orthorhombic zirconium disilicide (Cmcm, no. 63), migration of the chlorine interstitial, stable configuration: substitutional Cl on the Si sublattice plus the ejected Si atom; PBEsol on rescaled r²SCAN geometries (remark: not checked against measurements; reaching this path from the most stable site may cost more); 3D migration energy barrier E<sub>m</sub> without zero-point correction: 2.32 eV; activation energy for three-dimensional migration including r2SCAN zero-point energy: 2.33 eV
cubic trinickel silicide (Pm-3m, no. 221), migration of the phosphorus interstitial, path involves Ni kick-out, forming P_Ni; r2SCAN (remark: not checked against measurements; the small cell strains the interstitial, raising its energy; the small cell strains the saddle, raising its energy; one hop wasn't confirmed by a DFT saddle, so a barrier may be higher); 3D migration energy barrier E<sub>m</sub> without zero-point correction: 0.55 eV; migration energy for three-dimensional diffusion including zero-point energy: 0.52 eV
orthorhombic nickel monosilicide (Pnma, no. 62), migration of the oxygen interstitial; r²SCAN+rVV10 on rescaled r²SCAN geometries (remark: not checked against measurements); 3D migration energy barrier E<sub>m</sub> without zero-point correction: 0.94 eV; activation energy for three-dimensional migration including r2SCAN zero-point energy: 0.90 eV
cubic ScAl (Pm-3m, no. 221), migration of the helium interstitial; RPBE on rescaled r²SCAN geometries (remark: not checked against measurements); 3D migration energy barrier E<sub>m</sub> without zero-point correction: 0.27 eV; activation energy for three-dimensional migration including r2SCAN zero-point energy: 0.25 eV
TiSi2 (Cmcm), N migration by the interstitial mechanism; RPBE on rescaled r²SCAN geometries (remark: not checked against measurements; an unconverged hop may be higher); 3D migration energy barrier E<sub>m</sub> without zero-point correction: 1.35 eV; activation energy for three-dimensional migration including r2SCAN zero-point energy: 1.32 eV
cubic vanadium carbide (Fm-3m, no. 225), migration of the oxygen interstitial, stable configuration: substitutional O on the C sublattice plus the ejected C atom; RPBE on rescaled r²SCAN geometries (remark: not checked against measurements; run without spin, though r2SCAN would give the crystal moments; a lower path may have been missed); 3D migration energy barrier E<sub>m</sub> without zero-point correction: 3.52 eV; activation energy for three-dimensional migration including r2SCAN zero-point energy: 3.53 eV
cubic cobalt disilicide (Fm-3m, no. 225), migration of the helium interstitial, path involves Co kick-out, forming He_Co; r2SCAN (remark: not checked against measurements); 3D migration energy barrier E<sub>m</sub> without zero-point correction: 2.46 eV; migration energy for three-dimensional diffusion including zero-point energy: 2.44 eV
W2C (P-31m), Cl migration by the interstitial mechanism; RPBE on rescaled r²SCAN geometries (remark: not checked against measurements; the barrier for three-dimensional diffusion is at rougher settings; reaching this path from the most stable site may cost more); 3D migration energy barrier E<sub>m</sub> without zero-point correction: 2.12 eV; activation energy for three-dimensional migration including r2SCAN zero-point energy: 2.11 eV